Computed values

HISS gives Sn2AgCu3Y4 (Cm) (remark: doubtful: the cell and its end members may not have kept one structure) a mixing enthalpy with respect to Cmmm Y2Cu2Sn and Cmmm Y2Ag2Sn of 8.793 meV per atom.